According to PBEsol ΔSCF on r2SCAN+rVV10 geometries, a surface Ru atom (bonded to 2 H and 9 Ru, and to O of the adsorbate; level with the adsorbate-free surface's top heavy atom) beside intact adsorbed SO2 on 1 ML H(fcc)/Ru(0001) (surface coverage 0.99 nm⁻²) (remark: a bond of the surface opens) has a Ru 3d5/2 core-level binding energy relative to EF (calibrated against one experimental peak) of 279.98 eV and a Ru 3d5/2 BE shift from the substrate signal of -0.02 eV.